Relaxed structures from a DFT study of the aqueous equilibrium [Fe(C10H13N2O8)(H2O)] ⇌ [Fe(C10H12N2O8)(H2O)]⁻ + H⁺; ligand, in any protonation state: ethylenediaminetetraacetate

They can include metastable forms and fragments. Learned potentials proposed many of the starting structures.

A dissolved species (10 C, 1 Fe, 15 H, 2 N and 9 O atoms, sextet), relaxed in B3LYP-D4 in a continuum of water:
37
pbc="F F F"
Fe 0.288 -0.816 -0.792
O -1.134 -2.464 -0.078
C -2.037 -2.138 0.686
O -3.051 -2.916 0.98
C -2.063 -0.782 1.329
N -0.718 -0.204 1.287
C 0.166 -0.792 2.318
C 1.52 -1.258 1.796
O 1.661 -1.32 0.513
O 2.4 -1.582 2.595
C -0.759 1.274 1.358
C 0.524 1.86 0.818
N 0.741 1.43 -0.582
C 2.14 1.606 -1
C 2.476 0.648 -2.133
O 1.708 -0.382 -2.221
O 3.444 0.858 -2.872
C -0.198 2.082 -1.523
C -1.403 1.224 -1.894
O -1.308 -0.042 -1.645
O -2.378 1.741 -2.442
H -2.471 -0.845 2.351
H -2.755 -0.169 0.732
H 0.33 -0.083 3.144
H -0.309 -1.681 2.759
H -0.914 1.605 2.399
H -1.622 1.624 0.777
H 0.489 2.961 0.877
H 1.385 1.528 1.413
H 2.353 2.646 -1.294
H 2.8 1.35 -0.158
H 0.319 2.295 -2.471
H -0.546 3.047 -1.125
O 0.408 -2.545 -2.108
H -3.001 -3.757 0.481
H 0.25 -3.415 -1.709
H 1.263 -2.589 -2.566

A dissolved species (10 C, 1 Fe, 15 H, 2 N and 9 O atoms, sextet), relaxed in B3LYP-D4 in a continuum of water:
37
pbc="F F F"
Fe -0.466 0.382 -1.058
O -1.975 1.864 -0.209
C -2.22 1.812 0.992
O -3.256 2.463 1.469
C -1.37 0.98 1.914
N -0.078 0.724 1.276
C 0.812 1.905 1.343
C 1.405 2.327 0.004
O 0.941 1.747 -1.053
O 2.271 3.205 -0.024
C 0.562 -0.498 1.814
C 1.6 -1.011 0.843
N 0.984 -1.305 -0.47
C 1.985 -1.376 -1.544
C 1.339 -1.072 -2.888
O 0.238 -0.407 -2.824
O 1.878 -1.423 -3.942
C 0.135 -2.517 -0.433
C -1.35 -2.227 -0.244
O -1.736 -1.021 -0.504
O -2.115 -3.133 0.093
H -1.911 0.033 2.063
H -1.271 1.465 2.9
H 0.256 2.776 1.72
H 1.636 1.732 2.052
H -0.219 -1.25 1.985
H 1.032 -0.29 2.789
H 2.388 -0.263 0.689
H 2.081 -1.917 1.25
H 2.748 -0.601 -1.375
H 2.494 -2.352 -1.569
H 0.477 -3.212 0.349
H 0.213 -3.05 -1.392
O -1.737 1.166 -2.641
H -3.342 2.385 2.438
H -1.774 0.582 -3.416
H -2.653 1.377 -2.397

A dissolved species (10 C, 1 Fe, 15 H, 2 N and 9 O atoms, sextet), relaxed in B3LYP-D4 in a continuum of water:
37
pbc="F F F"
Fe -0.444 0.191 1.011
O 0.843 2.112 1.35
C 1.695 2.252 0.479
O 2.762 3.003 0.616
C 1.586 1.544 -0.846
N 0.199 1.091 -1.009
C -0.707 2.226 -1.284
C -2.046 2.05 -0.583
O -2.055 1.211 0.396
O -3.024 2.716 -0.934
C 0.037 0.042 -2.045
C 0.519 -1.299 -1.545
N -0.151 -1.662 -0.274
C -1.507 -2.206 -0.442
C -2.273 -2.066 0.871
O -1.802 -1.183 1.686
O -3.275 -2.751 1.093
C 0.704 -2.555 0.529
C 1.683 -1.75 1.374
O 1.33 -0.531 1.614
O 2.71 -2.271 1.816
H 1.91 2.204 -1.667
H 2.274 0.687 -0.815
H -0.277 3.162 -0.899
H -0.853 2.362 -2.366
H -1.031 -0.005 -2.296
H 0.578 0.326 -2.963
H 0.337 -2.076 -2.306
H 1.6 -1.277 -1.361
H -2.048 -1.625 -1.203
H -1.486 -3.258 -0.768
H 1.239 -3.274 -0.109
H 0.089 -3.134 1.233
O -0.807 0.87 3.04
H 2.797 3.399 1.51
H -0.054 1.325 3.451
H -1.052 0.15 3.645

A dissolved species (10 C, 1 Fe, 15 H, 2 N and 9 O atoms, sextet), relaxed in B3LYP-D4 in a continuum of water:
37
pbc="F F F"
Fe -0.903 -0.453 -0.699
O 1.769 -1.096 -2.686
C 2.39 -0.129 -2.277
O 3.392 0.419 -2.949
C 2.13 0.614 -0.987
N 1.283 -0.091 -0.008
C 1.849 -1.411 0.37
C 0.878 -2.565 0.171
O -0.325 -2.251 -0.187
O 1.25 -3.722 0.37
C 1.129 0.794 1.185
C -0.041 0.367 2.05
N -1.307 0.432 1.28
C -1.745 1.824 1.02
C -1.308 2.351 -0.344
O -0.926 1.462 -1.203
O -1.372 3.557 -0.588
C -2.391 -0.388 1.852
C -3.342 -0.847 0.748
O -2.831 -0.861 -0.444
O -4.489 -1.208 1.009
H 3.104 0.873 -0.54
H 1.642 1.559 -1.268
H 2.144 -1.413 1.43
H 2.76 -1.63 -0.201
H 2.056 0.777 1.781
H 0.998 1.825 0.832
H -0.1 1.018 2.937
H 0.089 -0.665 2.399
H -1.392 2.5 1.813
H -2.844 1.868 1.021
H -2.941 0.146 2.641
H -1.958 -1.298 2.294
O -0.923 -0.955 -2.726
H -1.254 -0.263 -3.323
H 0.021 -1.103 -2.969
H 3.51 -0.036 -3.806

A dissolved species (10 C, 1 Fe, 13 H, 2 N and 8 O atoms, sextet), relaxed in B3LYP-D4 in a continuum of water:
34
pbc="F F F"
Fe -0.331 -0.907 0.962
O 1.788 -1.115 0.763
C 2.243 -1.201 -0.379
O 3.509 -1.401 -0.626
C 1.372 -1.099 -1.598
N -0.016 -0.724 -1.259
C -0.986 -1.71 -1.781
C -1.043 -2.942 -0.875
O -0.669 -2.748 0.356
O -1.453 -4.018 -1.303
C -0.322 0.688 -1.608
C 0.314 1.622 -0.59
N -0.177 1.306 0.775
C 0.757 1.675 1.858
C 0.574 0.758 3.07
O 0.048 -0.406 2.82
O 0.946 1.111 4.187
C -1.543 1.83 1.022
C -2.637 0.779 0.889
O -2.243 -0.455 0.846
O -3.82 1.118 0.861
H 1.402 -2.084 -2.09
H 1.825 -0.385 -2.303
H -1.99 -1.262 -1.767
H -0.758 -2.004 -2.816
H 0.048 0.925 -2.619
H -1.412 0.806 -1.619
H 1.407 1.515 -0.594
H 0.085 2.668 -0.849
H 1.789 1.528 1.508
H 0.646 2.728 2.156
H -1.764 2.673 0.35
H -1.611 2.213 2.051
H 4.022 -1.481 0.203

A dissolved species (10 C, 1 Fe, 15 H, 2 N and 9 O atoms, sextet), relaxed in B3LYP-D4 in a continuum of water:
37
pbc="F F F"
Fe 0.443 1.097 -0.289
O 1.413 0.529 1.511
C 1.83 -0.623 1.637
O 2.488 -1.022 2.693
C 1.642 -1.679 0.585
N 0.786 -1.228 -0.527
C 1.482 -1.344 -1.818
C 2.492 -0.213 -1.968
O 2.25 0.831 -1.255
O 3.442 -0.317 -2.752
C -0.536 -1.892 -0.528
C -1.385 -1.352 0.603
N -1.528 0.119 0.497
C -2.524 0.511 -0.522
C -1.918 0.757 -1.897
O -0.65 1.018 -1.919
O -2.63 0.752 -2.902
C -1.81 0.745 1.797
C -1.336 2.191 1.806
O -0.445 2.487 0.924
O -1.773 2.99 2.642
H 2.648 -1.944 0.226
H 1.242 -2.585 1.067
H 0.75 -1.233 -2.63
H 1.975 -2.322 -1.934
H -0.422 -2.984 -0.421
H -1.007 -1.71 -1.501
H -0.921 -1.579 1.571
H -2.375 -1.836 0.594
H -3.329 -0.236 -0.596
H -2.989 1.465 -0.232
H -2.878 0.688 2.06
H -1.242 0.223 2.58
O 1.129 3.108 -0.967
H 2.603 -0.29 3.333
H 2.073 3.098 -1.193
H 1.01 3.779 -0.276

A dissolved species (10 C, 1 Fe, 15 H, 2 N and 9 O atoms, sextet), relaxed in B3LYP-D4 in a continuum of water:
37
pbc="F F F"
Fe -0.513 1.018 -0.062
O 1.053 2.172 -0.504
C 1.843 1.922 -1.496
O 2.774 2.655 -1.835
C 1.517 0.661 -2.284
N 0.73 -0.286 -1.471
C -0.253 -1.011 -2.291
C -1.416 -0.084 -2.627
O -1.546 0.934 -1.849
O -2.169 -0.338 -3.573
C 1.622 -1.168 -0.685
C 0.895 -1.736 0.512
N 0.294 -0.652 1.326
C -0.813 -1.17 2.147
C -2.124 -0.965 1.446
O -2.245 -0.154 0.529
O -3.12 -1.674 1.909
C 1.267 0.076 2.161
C 0.667 1.415 2.582
O -0.299 1.835 1.843
O 1.119 2.023 3.559
H 0.931 0.985 -3.156
H 2.437 0.192 -2.664
H 0.203 -1.413 -3.209
H -0.663 -1.857 -1.721
H 2.005 -1.985 -1.319
H 2.486 -0.572 -0.366
H 1.584 -2.338 1.127
H 0.081 -2.398 0.189
H -0.891 -0.621 3.098
H -0.673 -2.231 2.406
H 2.172 0.288 1.575
H 1.564 -0.513 3.043
O -1.824 2.768 -0.05
H -3.955 -1.447 1.45
H -2.628 2.644 -0.58
H -2.114 3.021 0.841

A dissolved species with 12 outer waters (10 C, 1 Fe, 39 H, 2 N and 21 O atoms, sextet), relaxed in B3LYP-D4 in a continuum of water:
73
pbc="F F F"
Fe -0.252 0.649 0.153
O -1.673 -0.752 1.026
C -2.758 -0.32 1.434
O -3.837 -1.034 1.435
C -2.848 1.103 1.908
N -1.496 1.674 1.96
C -0.76 1.266 3.173
C 0.593 0.612 2.92
O 0.959 0.448 1.695
O 1.275 0.254 3.889
C -1.505 3.138 1.754
C -0.157 3.61 1.259
N 0.206 2.927 -0.004
C 1.646 3.033 -0.28
C 2.085 1.886 -1.171
O 1.324 0.865 -1.177
O 3.147 1.958 -1.821
C -0.607 3.386 -1.155
C -1.712 2.421 -1.563
O -1.712 1.258 -1.014
O -2.538 2.762 -2.421
H -3.374 1.154 2.876
H -3.457 1.65 1.174
H -0.594 2.128 3.838
H -1.35 0.539 3.75
H -1.761 3.661 2.69
H -2.29 3.376 1.024
H -0.174 4.703 1.111
H 0.624 3.389 1.998
H 1.913 4.002 -0.729
H 2.203 2.933 0.664
H 0.035 3.504 -2.04
H -1.052 4.373 -0.954
O -0.031 -1.25 -0.778
H -3.664 -1.917 0.882
H -0.317 -2.04 -0.244
H 0.867 -1.482 -1.136
O -0.683 -3.592 0.408
H -0.255 -3.692 1.293
H -0.12 -4.071 -0.248
O 0.369 -3.756 2.923
H 0.585 -4.658 3.206
H 1.175 -3.222 3.128
O 3.218 -1.085 0.96
H 3.208 -1.641 1.766
H 2.483 -0.46 1.137
O -3.344 -3.029 -0.045
H -3.166 -2.565 -0.902
H -2.442 -3.346 0.209
O -1.161 -3.871 -3.508
H -1.641 -3.075 -3.171
H -0.841 -3.618 -4.386
O 0.868 -4.475 -1.692
H 0.194 -4.252 -2.376
H 1.471 -3.7 -1.668
O 2.427 -2.143 -1.441
H 2.885 -1.573 -2.105
H 2.782 -1.85 -0.564
O 2.553 -2.16 3.464
H 3.105 -2.412 4.22
H 2.178 -1.274 3.687
O 3.636 -0.39 -3.193
H 3.506 0.467 -2.717
H 4.597 -0.492 -3.273
O -3.681 0.427 -3.462
H -3.34 1.269 -3.077
H -4.626 0.419 -3.245
O -2.39 -1.727 -2.299
H -1.589 -1.372 -1.86
H -2.845 -0.952 -2.71
O 4.737 4.219 -1.849
H 4.155 3.424 -1.799
H 5.034 4.36 -0.938

A dissolved species with 12 outer waters (10 C, 1 Fe, 39 H, 2 N and 21 O atoms, sextet), relaxed in B3LYP-D4 in a continuum of water:
73
pbc="F F F"
Fe -0.078 -0.092 0.183
O 1.843 -0.174 -0.84
C 2.812 0.399 -0.321
O 3.788 0.889 -1.012
C 2.852 0.586 1.169
N 1.752 -0.169 1.775
C 2.063 -1.605 1.9
C 0.977 -2.537 1.386
O 0.062 -2.023 0.629
O 1.035 -3.739 1.666
C 1.302 0.424 3.051
C -0.113 -0.01 3.358
N -1.029 0.392 2.267
C -1.253 1.854 2.236
C -0.377 2.576 1.226
O 0.176 1.865 0.317
O -0.256 3.813 1.277
C -2.296 -0.35 2.316
C -2.923 -0.396 0.935
O -2.112 -0.254 -0.046
O -4.142 -0.594 0.805
H 3.841 0.299 1.564
H 2.722 1.661 1.361
H 2.291 -1.872 2.943
H 2.959 -1.847 1.309
H 1.97 0.124 3.875
H 1.365 1.516 2.967
H -0.443 0.432 4.314
H -0.17 -1.1 3.465
H -1.113 2.299 3.233
H -2.29 2.066 1.936
H -2.997 0.076 3.051
H -2.093 -1.391 2.606
O -0.416 0.105 -1.935
H -1.307 -0.14 -2.296
H 0.244 -0.304 -2.547
H 3.521 0.9 -2.058
O 1.326 -1.147 -3.688
H 0.936 -1.305 -4.56
H 1.192 -1.99 -3.175
O 0.688 -3.265 -2.138
H -0.269 -3.347 -2.387
H 0.651 -2.859 -1.256
O -5.018 -0.545 -1.773
H -5.558 -1.338 -1.909
H -4.718 -0.595 -0.827
O -2.282 -3.554 0.1
H -1.863 -4.423 0.294
H -1.557 -2.927 0.3
O -0.661 -5.716 0.767
H -0.013 -5.027 1.051
H -0.263 -6.127 -0.016
O 3.018 1.023 -3.373
H 2.28 1.68 -3.246
H 2.536 0.178 -3.544
O 3.952 3.837 -0.407
H 3.012 4.075 -0.574
H 4 2.886 -0.6
O -2.695 -0.712 -3.134
H -2.828 -0.398 -4.04
H -3.575 -0.623 -2.676
O 1.282 4.517 -0.909
H 0.715 4.347 -0.117
H 1.133 5.444 -1.149
O -1.997 -3.377 -2.642
H -2.207 -3.452 -1.679
H -2.25 -2.458 -2.88
O 0.845 2.577 -2.87
H 0.974 3.259 -2.171
H 0.303 1.877 -2.455
O -1.475 5.327 3.26
H -0.749 5.702 3.781
H -1.03 4.775 2.577
